Calculated properties

[r2SCAN meta-GGA] MnRhSn4 (space group I422): formation enthalpy = -0.2 eV per atom
[r2SCAN meta-GGA] B2CaMgO5 (space group P21/c): formation enthalpy = -3.0 eV per atom
[r2SCAN meta-GGA] Ge2Rh3Sc3Si (space group P-62m): formation enthalpy = -1.1 eV per atom
[r2SCAN+rVV10] Br3FNp (space group Ima2): formation enthalpy = -2.2 eV per atom
[r2SCAN+rVV10] FrLiPo (space group P4/nmm): formation enthalpy = -1.1 eV per atom
[r2SCAN+rVV10] Cl6KLiPu (space group P-31c): formation enthalpy = -2.2 eV per atom
[r2SCAN meta-GGA] O8PuRbS2 (space group P2/c): formation enthalpy = -2.2 eV per atom
[r2SCAN+rVV10] C10H5F3N4S (space group P-1): formation enthalpy = -0.2 eV per atom
[r2SCAN meta-GGA] Ca3Mg4 (space group P63/m): formation enthalpy = 0.0 eV per atom
[r2SCAN meta-GGA] Ca3Rh (space group Pnma): formation enthalpy = -0.3 eV per atom
[r2SCAN+U] Cu3Mn4ThO12 (space group Im-3): formation enthalpy = -2.0 eV per atom
[r2SCAN meta-GGA] F11GaTa2 (space group Ibam): formation enthalpy = -3.2 eV per atom
[r2SCAN meta-GGA] Sr3RhAg2 (space group Pnma): formation enthalpy = -0.3 eV per atom
[r2SCAN meta-GGA] AsBMnO (space group Pmc21): formation enthalpy = -0.9 eV per atom
[r2SCAN+rVV10] As2BaP (space group C2/m): formation enthalpy = -0.8 eV per atom
[r2SCAN meta-GGA] Au6Ba2Sr (space group P6/mmm): formation enthalpy = -0.8 eV per atom